| Crystal | Space group | Case | Method | Remark | Result | measured |
|---|---|---|---|---|---|---|
| ZrCd$_2$ | I4/mmm | -3% (001) biaxial strain | PBEsol | without LO-TO splitting | highest zone-center phonon 165 cm⁻¹ | - |
| SiI$_3$ | C2/m | using the SiBr$_3$ cell parameters | rev-vdW-DF2 | without LO-TO splitting | highest zone-center phonon 507 cm⁻¹ | - |
| Zn2SeTe | P2 | - | HSE06@PBE | - | calculated band gap 1.28 eV | ZnSe0.5Te0.5 (alloy, F-43m): band gap 2.3 eV |
| SnGeSi | P3m1 | +1.2% [0001] uniaxial strain | GFN1-xTB (tight binding) | - | energy relative to the unstrained cell 1.051 meV/atom; uniaxial stress, positive in tension 1.095 GPa | - |
| PtCdC$_2$ | P4/nmm | - | PBE | - | volume 13.9 Å³ per atom | - |
| beta-Zr$_2$N$_2$S | - | +0.75% [1$\bar{1}$00]/[11$\bar{2}$0] shear strain | LDA | - | hole mass (harmonic mean over directions) 0.449 m_e; energy relative to the unstrained cell 0.178 meV/atom; shear stress 0.503 GPa | - |
| AsI$_3$ | R$\bar{3}$ | +0.8% [1$\bar{1}$00] uniaxial strain | HSE06@PBE | - | calculated smallest direct gap 2.895 eV | - |
| Ba$_2$SrO$_3$ | P$\bar{3}$m1 | - | PW91 | - | hole mass (harmonic mean over directions) 1.335 m_e | - |
| Pt$_4$Ni$_2$CuAgAl$_8$ | Imm2 | - | PBE | - | lattice constant a 6.056 Å; lattice constant b 6.139 Å; lattice constant c 12.17 Å; density 9.434 g/cm³; mean distance to the nearest neighbour 2.584 Å; shortest distance from Al to its first shell of neighbours 2.539 Å | - |
| SnO | - | sheet, +1.5% uniaxial strain along a shortest lattice vector | PBEsol | - | ionization energy 5.52 eV | - |
| Pb$_2$ZrTiO$_6$ | I4mm | - | PBE | doubtful | electron effective mass 0.89 electron masses | - |
| Al$_2$PSb | P3m1 | ε = -3% along [11$\bar{2}$0], all other strain components zero | PBEsol | - | lowest optical phonon at the zone centre (negative if imaginary) 55.75 cm⁻¹ | - |
| ZnBi$_2$SnO$_6$ | R3 | - | r2SCAN | - | electron effective mass 0.98 electron masses | - |
| LuAlTa2O8 | P2 | - | SevenNet-l3i5 (machine-learned potential) | - | formation energy -3.06 eV per atom | - |
| ZnCd2F2Br4 | Pmmm | - | PBEsol | - | formation energy -1.24 eV per atom | - |
| Sn$_2$Ge$_2$S$_4$TeSe$_3$ | - | freestanding sheet, isotropic in-plane strain of +1.6% | HSE03 | doubtful: the step to a band edge, which was taken from another method's bands, may not hold here | calculated band gap 0.00 eV | - |